Calculated properties

## Cu3InSb2 (space group I4/mmm, #139)
r²SCAN results
density of states within about 0.2 eV of the Fermi level: 0.371 states/eV per atom

## RbNbO3 (space group R3m, #160), using the KNbO3 cell parameters
GGA-PBEsol results
lowest optical phonon at the zone centre (negative if imaginary): 165.7 cm⁻¹
mean electronic relative permittivity: 5.808
long-wavelength refractive index (mean over directions): 2.410
birefringence (extraordinary less ordinary index): -0.083

## CaLaAgGa (space group F-43m)
GGA-PBEsol results
bulk modulus: 53 GPa

## Zn2Si2P3Sb (space group C2, #5)
GGA-PBEsol results
mean electron effective mass: 0.27 electron masses

## HfMnFe6Al4 (space group C2/m)
r²SCAN results
remark: doubtful: it relaxed to a cell whose proportions differ from the given one's by over 8%
formation energy: -0.12 eV per atom

## Ti3Ru2Cu (space group P4/mmm, #123)
OFR2 results
density of states within about 0.2 eV of the Fermi level: 0.706 states/eV per atom

## NaMgTlF4 (space group I4mm, #107)
mBEEF results
mean electron effective mass: 0.61 electron masses

## chalcopyrite CdSnP2
HISS results
volume: 25.0 Å³ per atom

## HfSeTe (space group P3m1, #156)
DFT-LDA results
density of states within about 0.4 eV of the Fermi level: 0.214 states/eV per atom

## LaAlBr6 (space group Fm-3m, #225)
GGA-PBEsol results
remark: without LO-TO splitting
highest zone-center phonon frequency: 265 cm⁻¹

## CaMgCu (space group I4mm, #107)
r²SCAN results
remark: doubtful
density of states within about 0.2 eV of the Fermi level: 0.521 states/eV per atom

## CsLiS (space group P4/nmm)
PET-OMAD-S (machine-learned potential) results
bulk modulus: 22 GPa

## BeCdGe2As4 (space group I-4, #82), +2% strain along [001], no Poisson relaxation
DSH+SOC results
theoretical band gap: 0.84 eV

## Mg2CdZnO4 (space group Amm2, #38)
GGA-PBEsol results
lowest optical phonon at the zone centre (negative if imaginary): 71.79 cm⁻¹

## LiScRhSb (space group F-43m, #216)
PET-OMAD-S (machine-learned potential) results
bulk modulus: 112 GPa

## Sr3La4O9 (space group R32, #155), using the Ba3La4O9 cell parameters
r2SCAN0 results
theoretical smallest direct gap: 5.365 eV